[r2SCAN+rVV10] tetragonal AgAlS2(103)/tetragonal CuAlSe2(103) junction, coincidence cell 2: reversible work per unit area to separate the interface into two free surfaces = 1.76 J/m^2, min. cross-interface atomic distance = 2.27 Å, dipole-induced energy shift at the interface = 0.43 eV